With PBEsol on HSE06 geometries, we obtain for a V_C-Be_C pair in cubic C (space group Fd-3m) (q = +1, S = 1/2, approximate Cs symmetry) (remark: may not be the lowest state of this charge) a total beryllium spin population of 0.12 electrons and a total carbon spin population of 0.88 electrons.
Calculations on the reactant complex of the gas-phase ligand exchange MoO2(CH3)Br + Al(CH3)3 → MoO2(CH3)2 + Al(CH3)2Br (singlet) with ωB97X-D3(BJ) yield an Al–Br separation for the bond created by the reaction of 4.42 Å and an Al-Br Mayer bond order (bond formed by the reaction) of 0.00.
With HSE06-D3(BJ)//r²SCAN+rVV10 with a ωB97M-V cluster correction, we obtain for the reaction Ge-O-H* + SiCl4 → Ge-O-SiCl3* + HCl (next cycle's ligand exchange; following O-H* + GeCl4 → O-GeCl3* + HCl and then O-GeCl3* + H2O → O-GeCl2(OH)* + HCl and then O-GeCl2(OH)* + H2O → O-GeCl(OH)2* + HCl and then O-GeCl(OH)2* + H2O → O-Ge(OH)3* + HCl; the grafted Ge is bonded to one O of the surface) on OH-terminated α-cristobalite SiO2(101) with 4.9 OH nm⁻² as single silanols (1.63 nm² surface cell) (remark: r2SCAN+rVV10 missed its lab check on barriers; a lower path may exist) an E_act (adsorbed reactants → TS) of 0.83 eV, a ΔE‡ relative to separated reactants of 0.35 eV, a reverse barrier from the adsorbed products of 1.16 eV and an overall barrier height including desorption, max(Ej − Ei) over all states i and later states j of 0.83 eV.
Calculations on a shorted capacitor of polar (Pca21) Hf0.5Zr0.5O2 (001) on Ti-ended TiN(111) and under Au(111) (8 cation planes thick, ordered alloy, rock-salt TiN and fcc Au strained to fit the film, abrupt single-domain model, polarization counted from cubic fluorite, polarized toward the top interface) with TASK on r²SCAN+rVV10 geometries (remark: the same calculation in HSE06 missed its lab check; an electrode reconstructed) yield an electron SBH at the interface on the tail side of the polarization vector of 1.56 eV, an n-type Schottky barrier with polarisation pointing towards the interface of 3.94 eV, an EF − EV at the interface that the polarisation points away from of 3.87 eV and a hole Schottky barrier height with polarization pointing toward the interface of 1.49 eV.
With PBEsol, we obtain for Cl in place of Si at the coincidence phase boundary where Si-terminated NiSi2(111) meets Si-terminated 3C-SiC(111) (solute coverage 1 atom per 1.13 nm², 9:13 coincidence cell, 13.9° rotation, SiC strained 2.9% and 2.9%) (remark: the same calculation in r2SCAN missed its lab check; an idealized interface, with no sites tried inside the SiC; the conductor would break within itself first; includes a transfer of charge that parted faces wouldn't have) a Δ(2γ_int) per solute atom in the Rice-Wang model, solute on the SiC fracture surface (negative = embrittling) of -3.26 eV.
Calculations on the band of the wag of BH2 bonded to B (mixed with the wag of H bonded to two B; torsion of BH2 bonded to B; one mode per cell) at the reacting site after the step Si-H* + B2H6 → Si-B2H5* + H2 on H-saturated Si(100)-2×1 (two H per dimer, one on each Si) (1.2 nm² supercell) with r²SCAN+rVV10 (remark: not checked against measurements; the product may have lower forms) yield an out-of-plane IR intensity per cell of 0.9 km/mol.
Calculations on gaseous Zr(NEt2)2 (name: bis(diethylamido)zirconium) with G0W0@ωB97X-D3(BJ)//ωB97X-D3(BJ) (remark: not checked against measurements; a ground state's spin is unsure; spin-contaminated) yield an electron binding energy of occupied level 13, numbered downward from the highest with degenerate levels taken together of 14.6 eV, an electron binding energy of occupied level 14, numbered downward from the highest with degenerate levels taken together of 15.5 eV, an electron binding energy of occupied level 15, numbered downward from the highest with degenerate levels taken together of 15.9 eV, an electron binding energy of occupied level 16, numbered downward from the highest with degenerate levels taken together of 16.2 eV, an electron binding energy of occupied level 17, numbered downward from the highest with degenerate levels taken together of 18.6 eV and an electron binding energy of occupied level 18, numbered downward from the highest with degenerate levels taken together of 18.8 eV.
With PBEsol on HSE06 geometries, we obtain for W on Hf's site next to a vacancy of Hf in monoclinic HfO2 (space group P21/c) (charge -1, spin 1/2, about C1 symmetry, nucleus: W with 7 O at 1.75 to 2.30 Å, part of the defect, 3.67 Å from the atom with the most spin) (remark: this charge is never the stable one) a site spin magnetisation (Voronoi-cell integration) of 0.000 electrons.
With ωB97M-V/SMD//B3LYP-D4, we obtain for the aqueous cleavage of the Si-C bond of SiF3-CH=CH2 (a cluster model of a low-k film, as made or after a plasma) by acid hydrolysis with H3O⁺ (microsolvated by 3 extra waters, 1 mol/L etchant, associative route) (remark: this method missed its lab check; probably too high, as the hydronium must stay beside the bond) a free energy of activation ΔG_act (25 °C, max. rise from reactants or any prior minimum) of 148.4 kJ/mol, a log10 of the reaction rate per bond in 1/s from the Eyring equation at 25 °C with 1 M etchant of -13.2 and a log_10 of the per-bond second-order Eyring rate constant (M⁻¹ s⁻¹) at 25 °C in the dilute limit of -13.2.
Calculations on cubic BN (F-43m) with Cd on 3.12% of the B sites (2.7×10²¹ cm⁻³) (periodic array of neutral dopants, at the undoped r2SCAN lattice, no spin-orbit coupling) with LAK on r²SCAN geometries (remark: not checked against measurements; the valence band edge is ill-defined) yield a calculated mean position of the lowest impurity band in the minority spin channel within the gap above E_VBM of 0.41 eV, a calculated EIB,bottom − EV for the lowest minority-spin impurity band in the gap of 0.21 eV, a calculated top of the lowest minority-spin impurity-derived gap band above Ev of 0.96 eV, a fractional occupancy of the lowest in-gap impurity band in the minority spin channel of 98 %, a cadmium share of the lowest minority-spin impurity-derived band in the band gap of 25 % and a percentage of the lowest-energy minority-spin dopant-induced gap band residing on atoms next to cadmium of 47 %.
With HSE06, we obtain for Ge on Si's site near the interface of pseudomorphic Si0.75Ge0.25 on Si(001) (Si side of interface 1, 2.0 Å in, site bound to 4 Si) (remark: one site in one model; shallow levels aren't counted) a charge state with the lowest formation energy at every Fermi level in the Si0.75Ge0.25 gap of 0.00 e.
With HISS, we obtain for near-interfacial V_O defect containing 2 added F atoms, a-ZrO2 on a-Al2O3 (within non-crystalline Al2O3, 0.1 Å from interface no. 1) (remark: one site in one model; a nearby site is lower; a lower state of another sort isn't counted; its depth differs with its charge; not checked against measurements) a binding energy of 2 F relative to free atoms (positive = bound), in charge state 0 before and after of 12.74 eV.
Calculations on a F_O-C_O pair in HfZrO4 (space group Pc) (polar orthorhombic phase, Hf and Zr in alternate (001) planes, charge -2, spin 1/2, on the O site with 1 Hf and 2 Zr at a mean 2.11 Å and the O site with 2 Hf and 2 Zr at a mean 2.19 Å, about C1 symmetry, nucleus: Zr with 6 O at 2.11 to 2.43 Å and 1 F at 2.14 Å, with the most spin) with HSE06 (remark: not checked against measurements) yield a ⁹¹Zr quadrupole coupling constant CQ of 21.3 MHz and an EFG asymmetry (Vxx − Vyy)/Vzz of 0.42.
With r2SCAN, we obtain for ruthenium at the coincidence-lattice interface between the (110) face of Mo and the (0001) face of Ti (areal solute density 1/1.05 nm⁻², commensurate 15:14 surface cells, θ = 0.4°, ε(Ti) = 1.4%, -0.6%) (remark: this method missed its lab check; an idealized interface, with no sites tried inside the Ti; the partner has distorted; may depend strongly on the coverage; a lower, rearranged form isn't counted; the host has moments that may be an artifact) a ΔW_sep per solute atom (Rice-Wang), solute on the Ti fracture surface, negative for embrittlement of 1.77 eV and a segregation-induced change in ideal work of fracture per unit area, solute ending up on the Ti fracture surface of 0.27 J m-2.
Calculations on [Co(C6H12NO4)(H2O)2]⁺ dissolved in water (octahedral, quartet, ligand bound by 2 alcohol OH, 1 amine N and 1 carboxyl O, protonated at coordinated alcohol O ×2; ligand, in any protonation state: bicinate) with ωB97M-V/SMD//B3LYP-D4 with 12 explicit outer waters yield a total IAO charge of the explicit outer hydration shell of 0.21 e.
Calculations on the recoil ejection of O from the surface of initially bare Ru(10-10), then modified (added O: 2.2 per nm²) (kick along the outward normal to the O atom, which has 3 O-Ru bonds to the surface and is outermost, 0.92 nm² cell at 0 K) with r²SCAN molecular dynamics (remark: not checked against measurements) yield an estimated residual outward kinetic energy of O after escape, for a recoil energy of 6.315 eV of 0.04 eV and an estimated residual outward kinetic energy of O after escape, for a recoil energy of 8.209 eV of 2.15 eV.
With r2SCAN, we obtain for an O atom (bonded to 1 Ga and 3 Zn; 3.46 Å from the defect) at interstitial H (charge -1; as a hydroxyl; nearest metals Ga at 2.4 Å, Zn at 2.4 Å, Zn at 2.5 Å, Zn at 2.6 Å and Zn at 2.7 Å) in amorphous gallium zinc oxide with an atomic Ga:Zn ratio of 1:2 (remark: such values missed their lab check; a learned potential made the glass; metals trap two of the electrons, and in HSE06 such forms are almost never as stable as charge +1) a NQCC C_Q for ¹⁷O of 1.89 MHz and an electric-field-gradient (EFG) asymmetry η of 0.63.
With r2SCAN, we obtain for vacancy-mediated migration of Ta in hexagonal V2AlC (space group P63/mmc) (substituting for Al, as a complex with a vacant Al site) a transition-state tantalum magnetic moment of 0 Bohr magnetons, a V_rel (saddle point) of 2.2 Å³, a closest Ta-V contact in the saddle-point configuration of 2.51 Å and a closest Ta-Al contact in the saddle-point configuration of 2.56 Å.
Calculations on an O atom (neighbours Ga at 1.81 Å (which has 4 O), Zn at 1.98 Å (4 O), In at 2.08 Å (5 O)) in amorphous In-Ga-Zn oxide (In:Ga:Zn = 1:4:1) (defect-free, quenched sample 4, 1 eV broadening, energy scale calibrated to ZnO's measured peak) with r²SCAN with half a core hole (remark: such values missed their lab check; a learned potential made the glass) yield a X-ray absorption onset E_onset at the O K edge (0.25 Mb criterion) of 531.86 eV, a normalized first moment of the O K-edge XAS spectrum over 528–548 eV of 539.12 eV, a position of the 1st of 4 absorption peaks at the O K edge of 534.1 eV, an absorption peak position E_peak at the O K edge (peak 2 of 4) of 536.2 eV, an O K-edge XANES peak position (peak 3 of 4) of 538.9 eV and an energy of the 4th of 4 peaks in the oxygen K-edge X-ray absorption spectrum of 543.5 eV.
Calculations on an O vacancy with 2 N in place of 2 O beside it near the interface of orthorhombic Hf0.5Zr0.5O2(100) on amorphous Al2O3 (within non-crystalline Al2O3, 0.0 Å from interface no. 1) with TASK (remark: one site in one model; involves a charge at which two N have bonded as N2 or its anion; includes a wider rearrangement of the stack; the same calculation in HSE06 missed its lab check) yield a trap level Et(+4/+2) referenced to EV of orthorhombic Hf0.5Zr0.5O2 of 1.71 eV.
With PBEsol, we obtain for randomly placed Ge atoms on Mo sites in cubic Mo (space group Im-3m) (defect-to-lattice-site ratio 6.0:100) a typical nearest-neighbour Ge–Ge separation of 3.30 Å, a typical separation of Ge from its nearest Mo neighbour of 2.69 Å and a typical nearest-neighbour Mo–Mo separation of 2.67 Å.
With r²SCAN on HSE06 geometries, we obtain for a Ti_Mg-B_Mg pair in MgO (charge 0, spin 3/2, about C1 symmetry, nucleus: B with 3 O at 1.51 to 1.54 Å and 3 Mg at 2.51 to 2.54 Å, part of the defect, 3.03 Å from the atom with the most spin) (remark: a state with opposed spins is lower; the ground state is unsure; in a test radical the isotropic part was over 25% off the all-electron value) an isotropic ¹¹B hyperfine coupling constant of 236 MHz and a dipolar hyperfine coupling T of ¹¹B (A∥ = a_iso + 2T) of 12.4 MHz.
With RPBE on r²SCAN geometries, we obtain for a Cu_Si center in hexagonal NbSi2 (space group P6222) (chemical potentials bounded by the elemental phases or spontaneous vacancy formation, competing compounds not considered) (remark: not checked against measurements) a dissolution energy of Cu from bulk Cu (Nb-rich) of 0.29 eV and a dissolution energy of Cu from bulk Cu (Si-rich) of 1.08 eV.
Calculations on the Zr(CH3)2* → Zr(CH3)* + CH3* step on Al-terminated D0₂₃ ZrAl3(110) with harmonic transition-state theory on optB88-vdW//rev-vdW-DF2 (remark: the same calculation in rev-vdW-DF2 missed its lab check on barriers; the saddle has no imaginary mode on a rigid slab) yield a log10 k_fwd (s⁻¹) at 200 °C of 4.9, a log10 k_fwd (s⁻¹) at 300 °C of 6.6, a log10 k_fwd (s⁻¹) at 400 °C of 7.8 and a log10 of the backward rate constant in site⁻¹ s⁻¹ at 300 °C and unit coverages of 7.7.
With rev-vdW-DF2, we obtain for CH3CHOH adsorbed on Ir(111) precovered with 2.5 Me-amd per nm² (1.61 nm² cell, Me-amd: N,N'-dimethylacetamidinate) a q_ads (Bader) of -0.18 e, a ΔΦ_ads of 0.13 eV and a highest-frequency harmonic mode of the adsorbate of 3354 cm⁻¹.
Calculations on a Si atom (bonded to 3 Si at 2.35 to 2.48 Å; 2.1 Å from the defect's centre; 2.4 Å into the Si from the interface) at a Si vacancy (charge 0; 3.4 Å into the Si from the interface) in a stack of pseudomorphic Si0.5Ge0.5/Si(001) with HSE06 (remark: one small model of the interface) yield a ground-state intrinsic atomic orbital charge q_IAO of Si of -0.02 e.
With a mean-field microkinetic model on r²SCAN+rVV10//rev-vdW-DF2 (worse than guessing on published processes), we obtain for thermal ALD of NiSi on Ni/Si-terminated NiSi(111) from Ni(EtCp)2, then SiH2I2 (doses: 10 Pa for 2 s then 100 Pa for 10 s, with 5 s purges) (remark: this model missed its lab check; growth from the precursor alone may be false; the model has no sink for the precursor's carbon, so any that stays limits growth; some by-products' volatility is assumed; self-limited growth, off the film's composition, with solid C favoured; not yet steady) a net Ni deposition per ALD cycle at 400 °C of 0.51 atoms/nm² and a net Si deposition per ALD cycle at 400 °C of 1.0 atoms/nm².
With r²SCAN on r²SCAN+rVV10 geometries, we obtain for a Cl atom (bonded to B; Cl-B 1.90 Å; one of 2 alike) of intact adsorbed BCl3 on bare GaAs(110) (coverage 0.74 per nm²) a Q_Bader of Cl (ground state) of -0.68 e, a q_Bader(Cl) with the core hole (hole charge included) of -0.02 e and a screening electrons gained by the adsorbate with the core hole (Bader count, which overstates charge transfer) of 0.36.
Calculations on 1T-SnS2 (monolayer, free-standing), defect: Co adatom with HSE06 (remark: such sites, shapes and spins missed their lab check) yield a M_tot (spin only, q = +2) of 3 Bohr magnetons, a Co–S bond length to the nearest neighbor (q = +2) of 2.28 Å, a h_Co above the outer atomic plane (q = +2) of 1.15 Å, a Co Bader charge, charge state +2 of 1.05 e, a M_tot (spin only, q = +1) of 2 Bohr magnetons and a Co–S bond length to the nearest neighbor (q = +1) of 2.25 Å.
Calculations on the reaction Sc(dmae)2* + F* + Hdmae(g) → Sc(dmae)3* + HF(g) (dmae = 2-dimethylaminoethoxide) at a top Sc atom (originally bonded to 5 F) on ScF3(100) surface at its five-coordinated site (surface unit cell of 1.62 nm²) with HSE06-D3(BJ)//r²SCAN+rVV10 (remark: not checked against measurements; a state may be metastable; crowded by its periodic images; includes a rearrangement of the surface) yield a ΔE of ligand uptake of -0.32 eV.
Calculations on a N_O-N_O pair in monoclinic InGaZnO4 (space group P2/m) (Ga and Zn ordered in rows, charge -1, spin 1/2, on the O site with 2 Ga and 2 Zn at a mean 2.03 Å and the O site with 2 Ga and 2 Zn at a mean 2.03 Å, about C1 symmetry, nucleus: N with 2 Ga at 1.86 to 1.87 Å and 2 Zn at 1.94 to 2.07 Å, part of the defect, 3.32 Å from the atom with the most spin) with r²SCAN on HSE06 geometries (remark: in a test radical the isotropic part was over 25% off the all-electron value) yield an a_iso(¹⁴N) of 0.20 MHz and a dipolar hyperfine coupling T of ¹⁴N (A∥ = A_iso + 2T) of 0.62 MHz.
Calculations on an extra O atom in amorphous W36Si14N50 (in one cell, at the most stable site, with nearby atoms Si 1.67, W 2.20, W 2.51, W 2.58 Å away, without zero-point energy) with r2SCAN (remark: not checked against measurements; a learned potential made the glass) yield a dissolution energy per atom from gaseous triplet O2 at the most stable site of -4.46 eV.